1. monoclinic As3 Ge2 Mg2 P1 (space group C2): vdW-DF-cx directionally averaged hole effective mass (harmonic mean) 0.159 m₀
2. Li2CdSiSe3Te (space group Cm): GGA-PBEsol directionally averaged hole effective mass (harmonic mean) 0.906 m₀, VRH shear modulus G 13.68 GPa, isotropic Young's modulus in the Voigt–Reuss–Hill (VRH) scheme 36.35 GPa, polycrystalline Poisson's ratio ν (Hill average) 0.329, aggregate compressional wave velocity VP 3.516 km s⁻¹
3. Ga2B4As3Sb3 (space group P3m1): vdW-DF-C09 directionally averaged hole effective mass (harmonic mean) 0.184 m₀
4. monoclinic B2 Ga1 In1 N5 Sc1 (space group Cm): r²SCAN+D3(BJ) (remark: doubtful) directionally averaged hole effective mass (harmonic mean) 0.685 m₀